Simulation summary

r²SCAN+rVV10 run on Tl₃Sc₃HfTe₈ in R3̄m finished: EFG Vzz (Tl) = -5.55 ×10²¹ V/m², asymmetry parameter of the electric field gradient at Tl = 0.00, EFG Vzz (Sc) = -0.72 ×10²¹ V/m², asymmetry parameter of the electric field gradient at Sc = 0.55, unsigned quadrupole coupling constant (QCC) of Sc = 3.85 MHz, highest Sc NQR frequency = 0.799 MHz
r²SCAN+rVV10 run on K3FeSe3 in P21/c finished: 46 component of the elastic stiffness tensor in Voigt notation = -2.4 GPa
r2SCAN meta-GGA run on Sb₂O₅ in Pbam finished: 5s orbital population per Sb atom (occupied states) = 0.6, normalized first moment of the occupied Sb 5s projected density of states about the VBM = -9.17 eV, 5p orbital population per Sb atom (occupied states) = 1.1, normalized first moment of the occupied Sb 5p projected density of states about the VBM = -5.59 eV, 2p orbital population per O atom (occupied states) = 5.1, normalized first moment of the occupied O 2p projected density of states about the VBM = -2.93 eV
r2SCAN meta-GGA run on TiCuIn2 in P4/mmm finished: V/N = 18 Å3/atom
r2SCAN meta-GGA run on La₄ScMg₃ in P4/mmm finished: ε2^inter(0.5 eV) = 58, ε2^inter(0.75 eV) = 42, ε2^inter(1 eV) = 39, ε2^inter(1.25 eV) = 32, ε2^inter(1.5 eV) = 28, ε2^inter(2 eV) = 19
HSE06 hybrid DFT run on NASICON-type Ti₄Sn(PO₄)₆ finished: calculated energy gap = 3.9 eV
r²SCAN+rVV10 run on BaSrBr4 in R-3m finished: ab-plane effective electron mass = 0.53 mₑ, electron effective mass along [001] = 0.52 mₑ
r2SCAN meta-GGA run on YPt7 in Fm-3m finished: V/N = 16 Å3/atom
r2SCAN meta-GGA run on Sr₂CuAuP₂ in P6̄m2 finished: ε2^inter(3 eV) = 9.8, ε2^inter(5 eV) = 6.4
r2SCAN meta-GGA run on SrSnO₃ in P2₁/c finished: hole mass 9° off the a-axis = 2.6 mₑ, m* of holes at 9° from the normal to (001) = 5.9 mₑ, hole effective mass along [010] = 5.9 mₑ
r2SCAN meta-GGA run on FeRh2Al8 in Immm finished: worst-axis resistivity scaling figure of merit ρ0 × λ = 45.2 ×10⁻¹⁶ Ω m²
HSE06 hybrid DFT run on La₂SnCl₂ in P3̄m1 finished: calculated minimum direct energy gap = 1.06 eV, calculated electronic band gap Eg with SOC included = 0.58 eV, calculated minimum direct band gap with spin-orbit coupling = 1.03 eV